| Formula | Symmetry | Theory | Result |
|---|---|---|---|
| BiGeRh2 | Pmc2_1 | DFT (r2SCAN) | density of states at the Fermi level 0.18 per eV per atom |
| BaLaSb | I4/mmm | r2SCAN+rVV10 | volume per atom 37.9 A^3/atom |
| Eu2I2O | Ibam | r2SCAN+rVV10 | heat of formation -2.38 eV atom⁻¹ |
| Br6Li2Th | P-31m | r2SCAN+rVV10 | volume per atom 29.2 A^3/atom |
| AlCrSe3 | Pnma | DFT (r2SCAN) | local magnetic moment on Cr 2.95 μ_B |
| Ba2MnO3 | C2/c | r2SCAN+U | largest magnetic moment from the spin density integrated over an atomic sphere 3.85 μ_B; energy by which the best altermagnetic configuration is favored over the best non-altermagnetic one -2.7 meV per magnetic atom |
| C12H12Br2N8 | C2/c | r2SCAN+rVV10 | calculated smallest valence-to-conduction band separation at the same k-point 3.44 eV |
| ZnInBrCl2 | P21/m | r2SCAN+rVV10 | electron effective mass for density of states calculations 1.6 mₑ; CB effective density of states at room temperature 5e+19 per cm³; energy offset of the second conduction band from the first 0.15 eV; hole effective mass mh* 1.5 mₑ; effective hole mass for density of states calculations 2.8 mₑ; effective density of states in the valence band at room temperature 1.2e+20 per cm³ |
| In3La2Pt4Si | P-4m2 | DFT (r2SCAN) | interband imaginary permittivity ε″ at 0.5 eV 93; interband imaginary permittivity ε″ at 0.75 eV 52; interband imaginary permittivity ε″ at 1 eV 30; interband imaginary permittivity ε″ at 1.25 eV 21; interband imaginary permittivity ε″ at 1.5 eV 18; interband imaginary permittivity ε″ at 2 eV 12 |
| Sn2Sr3Zn2 | Immm | DFT (r2SCAN) | heat of formation -0.60 eV atom⁻¹ |
| La4Bi2PSe | P2/m | r2SCAN+rVV10 | La 5d contribution to N(EF) in states per eV per La atom 0.46; La 4f contribution to N(EF) in states per eV per La atom 0.073; Bi 6s contribution to N(EF) in states per eV per Bi atom 0.001; Bi 6p contribution to N(EF) in states per eV per Bi atom 0.10; P 3p contribution to N(EF) in states per eV per P atom 0.061; Se 4p contribution to N(EF) in states per eV per Se atom 0.040 |
| CrMo4V4 | I4/mmm | DFT (r2SCAN) | minimum V–Cr interatomic distance 2.60 Å; minimum V–Mo interatomic distance 2.61 Å |
| AsC2Nb4P | P-6m2 | DFT (r2SCAN) | minimum Nb–C interatomic distance 2.22 Å; minimum Nb–P interatomic distance 2.58 Å; minimum Nb–As interatomic distance 2.68 Å |
| Ba2CoLa2O12Te2 | R-3 | r2SCAN+U | bulk modulus B 108 GPa |
| AgF6MgRh | P-31c | DFT (r2SCAN) | heat of formation -2.33 eV atom⁻¹ |
| Ag2Cl6LiMn | P1 | r2SCAN+U shifted to the HSE06 gap | long-wavelength refractive index 2.40; optical dielectric constant 5.75; n(589 nm) 1.39; long-wavelength birefringence 0.789; birefringence at a wavelength of 589 nm 0.726; direct absorption onset at α = 1 μm⁻¹ 0.96 eV |